| compound | symmetry | case | functional | remark | result |
|---|---|---|---|---|---|
| Na₂TaNbO₆ | P4/mmm | - | GGA-PBEsol | doubtful | hole mass (harmonic mean over directions) 1.652 m_e |
| GeSiN₂O | Cm | (100)-plane biaxial strain: -2.25% | GGA-PBEsol | - | hole mass (harmonic mean over directions) 1.857 m_e; energy relative to the unstrained cell 12.43 meV/atom; mean in-plane stress, positive in tension -6.803 GPa |
| WCoGe | P-62m | - | GGA-PBE | - | magnetic moment 0.35 μB per atom |
| HfWO₅ | Pmn2₁ | - | GGA-PBE | - | volume 14.5 Å³ per atom |
| Ca2Br3I | P-6m2 | - | LDA | - | calculated band gap 3.04 eV |
| Na₄Ti₃Mn₂O₁₂ | P-3 | - | PBE+U | - | formation energy -2.58 eV per atom |
| MgSn₅O₆ | P3m1 | - | BLYP | doubtful: it includes the strain energy of another functional's geometry | formation energy -1.24 eV per atom |
| LiMg14Sn | Amm2 | - | SevenNet-0 (machine-learned potential) | - | volume 22.6 Å³ per atom |